At the DFT-r2SCAN level, a neutral Y interstitial in YB (R-3m) (28-atom cell) shows a density of states within about 0.4 eV of the Fermi level of 0.592 states/eV per atom.
According to v2-sregTM, Cr3CN (Cmcm) has a theoretical band gap of 0.00 eV.
At the GW (G0W0 from PBEsol) level, CaSn2S5 (Pmmn) shows a theoretical band gap of 2.33 eV.
According to DFT-r2SCAN, substitutional cobalt on the silver site in chalcopyrite silver indium ditelluride (substitution level 1/8) has a largest spin moment on one atom of 2.021 μB.
At the DFT (LDA) level, a (110)-oriented surface of In2PBi (I-42d) (6.7-Å-thick slab) shows an ionization energy of 4.76 eV.
At the MACE-MPA-0 (machine-learned potential) level, gadolinium scandium oxide (GdScO3) (P2_1/m) shows a bulk modulus of 76 GPa.
According to DFT-PBEsol, a neutral cobalt antisite on the zinc site in ScCo4Zn (F-43m) (supercell size: 24 atoms) has a density of states within about 0.4 eV of the Fermi level of 1.199 states/eV per atom, a spin polarisation near the Fermi level of -60.83 %, a net spin moment of the cell of 20.91 μB and a largest spin moment on one atom of 1.752 μB.
At the DFT-r2SCAN level, a (11-20)-oriented surface of Sn2AsTe (R3m) (8.2-Å-thick slab) shows a mean distance to the nearest neighbour of 2.774 Å, a distance between the film's outermost nuclei of 6.838 Å and a shortest distance between two atoms of 2.685 Å.
According to DFT-HSE06, the (11-20) surface of GaAl3AsSb3 (P3m1) (8.5 Å film) has an ionization energy of 5.46 eV.
At the DFT-HSE06 level, a (110)-oriented surface of Zr4PdAu (P4/mmm) (7.0-Å-thick slab) shows a work function of 3.68 eV.
At the DFT-PBEsol level, a (110)-oriented surface of Ag2ClBr (I-42d) (10.6-Å-thick slab) shows an electron affinity of 4.96 eV.
At the HISS level, a (10-10)-oriented surface of beta1-potassium hexafluorouranate(IV) (5.7-Å-thick slab) shows an electron affinity of 0.72 eV.